First-principles data

A neutral Ga-on-B antisite in GaBP2 in R3m (28-atom cell) was studied in DFT (PBEsol), where its mean radial displacement of the defect's first coordination shell (positive outward) equals 0.263 angstrom and its maximum change in position of a host atom equals 0.284 angstrom.
orthorhombic CdZn₄SSe₄(100) surface in Imm2, No. 44 (8.0 Å slab) was studied in RPBE (remark: doubtful: it includes the strain energy of another functional's geometry), where its surface energy equals 0.3 J/m².
monoclinic HfTiSi₂ in P2₁/m, No. 11 was studied in r2SCAN meta-GGA, where its V/N equals 16 Å³ per atom.
rhombohedral In₂CTe(112̄0) surface in R3m, No. 160 (7.9 Å slab) was studied in DFT (PBEsol), where its average nearest-neighbor distance ⟨dNN⟩ equals 2.322 angstrom, its slab thickness between the outermost nuclei equals 6.868 angstrom and its min. internuclear distance equals 2.112 angstrom.